Calculated properties

1. ScSbSeTe2 [R3m]: LDA elastic stiffness constant C33 70.71 GPa, elastic stiffness constant C44 33.68 GPa, ν_H 0.238
2. tantalum niobium oxide (Ta3NbO10) [Pm]: PBEsol minimum first-shell distance around O 1.800 angstrom, longest O–neighbour distance in the first coordination sphere 2.209 angstrom
3. intermetallic CoPd3Cu2Sn6 [P-3m1], -3% uniaxial strain along [0001]: r²SCAN (remark: doubtful: the average over energy may be far from the value at the Fermi level itself, and can even change the other way) N(E) within ~0.4 eV of E_F 0.475 states/eV per atom
4. titanium phosphide (TiP) [Fm-3m]: PET-MAD-S 1.6 (machine-learned potential) ΔH_f -1.22 eV per atom [experiment: TiP (P63/mmc): formation enthalpy -282.8 kJ/mol (298 K, relative to red phosphorus)]
5. CuRhAl [Pmmm]: PBEsol mean atomic volume 15.7 Å^3/atom
6. Sn2ZrGeSi2N8 [Pm], -4.5% uniaxial strain along [001]: PBE unit-cell parameter a 8.394 angstrom, b-axis lattice constant 3.210 angstrom, lattice parameter c 8.084 angstrom, mass density 4.881 g/cc, mean nearest-neighbor separation 1.853 angstrom, minimum first-shell distance around Ge 1.839 angstrom
7. rhombohedral FeBiO3, -1% biaxial strain in the (10-10) plane: PBE (remark: not the ground state) magnetization M 0.77 μ_B/atom [experiment: FeBiO3 (perovskite): saturation moment per atom 0.01 μB (in a saturating field, 5 K, weak ferromagnetism of canted antiferromagnet, epitaxial film, SQUID magnetometry)]
8. lithium silver bromide (Li4AgBr5) [I4/mmm]: PET-MAD-S 1.6 (machine-learned potential) elastic stiffness constant C44 16.09 GPa
9. intermetallic Fe5Pt3Ni4 [Pm], +2.4% biaxial strain in the (001) plane: optB88-vdW magnetization M 1.46 μ_B/atom
10. iron nickel boride (FeNiB2) [I-4m2], -4.5% biaxial strain in the (110) plane: PBEsol unit-cell parameter a 2.921 angstrom, lattice parameter c 13.90 angstrom, mass density 7.654 g/cc, mean nearest-neighbor separation 1.876 angstrom, minimum first-shell distance around B 1.764 angstrom, longest B–neighbour distance in the first coordination sphere 1.764 angstrom
11. platinum lead bismuth antimonide (Pt4PbBi2Sb) [Pmm2], -1.5% biaxial strain in the (001) plane: PBE unit-cell parameter a 4.299 angstrom, b-axis lattice constant 5.483 angstrom, lattice parameter c 7.713 angstrom, mass density 13.95 g/cc, mean nearest-neighbor separation 2.790 angstrom, minimum first-shell distance around Pb 2.908 angstrom
12. Al [Fm-3m]: PBEsol N(E) within ~0.2 eV of E_F 0.402 states/eV per atom, G_VRH 33.82 GPa, VRH-averaged elastic modulus E 89.34 GPa, elastic stiffness constant C11 121.0 GPa, elastic stiffness constant C12 64.01 GPa, elastic stiffness constant C44 37.91 GPa [experiment: shear modulus 27 GPa (99.5% pure), Young's modulus 70 GPa (bulk), C11 108.2 GPa (fcc), C12 62 GPa (fcc, single crystal, 298 K), C44 28.2 GPa (300 K)]
13. magnesium zinc oxide (MgZnO2) [P3m1], +3.6% biaxial strain in the (0001) plane, other dimensions held: PBE mean nearest-neighbor separation 2.044 angstrom, minimum first-shell distance around Zn 2.042 angstrom, longest Zn–neighbour distance in the first coordination sphere 2.059 angstrom
14. Ga2SeS, 2D sheet: PBE (remark: doubtful) ionization potential 6.14 eV
15. titanium iron oxide (TiFe3O6) [R3]: PBEsol mean atomic volume 9.7 Å^3/atom
16. hafnium molybdenum silicide (HfMo2Si2) [I4/mmm]: r²SCAN (remark: doubtful: it includes the strain energy of another functional's geometry) ΔH_f -0.30 eV per atom
17. tungsten molybdenum silicide (W2MoSi6) [C222], -3.6% biaxial strain in the (010) plane, other dimensions held: HSEsol computed electronic band gap 0.16 eV
18. hafnium nitride (HfN) [P6_3/mmc], at 5 GPa: PET-OMAD-S (machine-learned potential) (remark: without LO-TO splitting) highest Γ-point phonon frequency 654 cm^-1
19. tungsten molybdenum telluride (WMoTe4) [C2/m], +0.75% uniaxial strain along [010]: rev-vdW-DF2 longest W–neighbour distance in the first coordination sphere 2.740 angstrom, mean lateral strain ε_lat -0.151 %
20. tungsten carbide (WC) [P6_3mc]: RPBE (remark: doubtful: it includes the strain energy of another functional's geometry) ΔH_f 0.43 eV per atom [experiment: WC (P-6m2): formation enthalpy -40.166 kJ/mol (298 K)]
21. scandium aluminum nitride (Sc3AlN4) [P4/mmm], +2.4% uniaxial strain along [110]: PET-OMAD-S+D3(BJ) (machine-learned potential) energy difference ΔE with respect to the unstrained lattice 7.006 meV atom⁻¹, longitudinal stress in uniaxial tension (+) or compression (−) 8.634 GPa
22. Sn3Ge3Si2 [P3m1], +1% biaxial strain in the (11-20) plane: PBEsol unit-cell parameter a 4.214 angstrom, lattice parameter c 13.94 angstrom, mass density 4.921 g/cc, mean nearest-neighbor separation 2.540 angstrom, minimum first-shell distance around Si 2.386 angstrom, longest Si–neighbour distance in the first coordination sphere 2.595 angstrom
23. barium iron phosphide (BaFe2P2) [I4/mmm], at 2.5 GPa: PBE N(E) within ~0.2 eV of E_F 0.491 states/eV per atom
24. yttrium aluminum gallium nitride (Y2Al5GaN8) [P4/mmm]: PBEsol mass density 4.956 g/cc, mean nearest-neighbor separation 2.029 angstrom, unit-cell parameter a 4.472 angstrom, lattice parameter c 8.284 angstrom, avg. NN distance at the Al site (6 neighbors) 2.172 angstrom
25. Ba2HfZrO6 [P4/mmm], -0.5% uniaxial strain along [110]: PBEsol mean atomic volume 14.4 Å^3/atom
26. TaAlN2O [C2/m], +1.6% biaxial strain in the (001) plane: SevenNet-l3i5 (machine-learned potential) energy difference ΔE with respect to the unstrained lattice 7.562 meV atom⁻¹, average in-plane normal stress (+ tensile, − compressive) 6.149 GPa
27. lanthanum scandium gallium oxide (La2ScGaO6) [P2_1/c], on the lattice of La2ScInO6: MACE-MPA-0 (machine-learned potential) G_VRH 53.48 GPa, VRH-averaged elastic modulus E 136.5 GPa
28. nickel gallium oxide (Ni2GaO4) [Fd-3m]: PBE+U magnetization M 0.43 μ_B/atom
29. anatase TiO2 [I41/amd], at 4.5 GPa: Buckingham (force field) ΔH relative to Fd-3m -786.7 meV atom⁻¹
30. molybdenum indium telluride (Mo3InTe3) [P6_3/m], +1% biaxial strain in the (11-20) plane: PBEsol mean atomic volume 24.8 Å^3/atom
31. indium copper oxide (InCu3O2) [R-3m], at 10 GPa: LDA (VWN) N(E) within ~0.2 eV of E_F 0.133 states/eV per atom
32. SnSSe [C2/m], -2.25% uniaxial strain along [010], other dimensions held: PBE+D3(BJ) energy difference ΔE with respect to the unstrained lattice 4.619 meV atom⁻¹, longitudinal stress in uniaxial tension (+) or compression (−) -2.762 GPa